DFT results

Formula, Space group, Case, Theory, Result
RhCaGeN, P4/nmm, -, r2SCAN, density 5.773 g/cm³; mean distance to the nearest neighbour 2.073 Å; lattice constant a 3.899 Å; lattice constant c 8.691 Å; mean distance from Ge to its nearest neighbour 1.796 Å
Co4AlNb, F-43m, 1 + 1 superlattice, PBEsol, density 8.389 g/cm³; mean distance to the nearest neighbour 2.437 Å; lattice constant a 6.554 Å; mean distance from Al to its 16 nearest neighbours 2.746 Å; mean distance from Nb to its 16 nearest neighbours 2.749 Å
SnCeO4, R-3m, 2 + 2 superlattice, HSE06, density 7.465 g/cm³; mean distance to the nearest neighbour 2.195 Å; lattice constant a 3.717 Å; lattice constant c 36.00 Å; mean distance from Ce to its 8 nearest neighbours 2.322 Å; mean distance from Sn to its 8 nearest neighbours 2.216 Å
VTaBi2O8, P2/c, 2 + 2 superlattice, HSE06, density 7.179 g/cm³; mean distance to the nearest neighbour 1.872 Å; lattice constant a 6.168 Å; lattice constant b 10.42 Å; lattice constant c 6.189 Å; β of the conventional cell 115.2 °